formula  space group  system  method  computed direct gap Eg,dir [eV]
trigonal strontium tin fluoride (SrSnF₆)  P312, No. 149  applied [112̄0]–[11̄00] shear of +1.8%  hybrid DFT (HSE06)  8.056
GaAl4N5  I-4  -  hybrid DFT (HSE06)  4.971
tetragonal magnesium zinc oxide (Mg₂ZnO₃)  P4/nmm, No. 129  -  GLLB-SC  5.050
Be5CdTe6  P31m  -  M05-2X  5.242